Computed values

trigonal RbCdIrCl6 [P312, #149]; HISS (remark: doubtful); mean electron effective mass 3.97 m_e
hexagonal ScPt2Ga [P6_3/mmc, #194]; HSE; density of states within about 0.2 eV of the Fermi level 0.500 states/eV per atom
trigonal Ca3Mg2Cu2As4 [P-3m1, #164], fixed Sr3Mg2Cu2As4 cell; GGA-PBEsol; computed band gap 0.20 eV
orthorhombic NbPd [Pmma, #51]; SevenNet-0 (machine-learned potential) (remark: without LO-TO splitting); highest zone-center phonon frequency 175 cm-1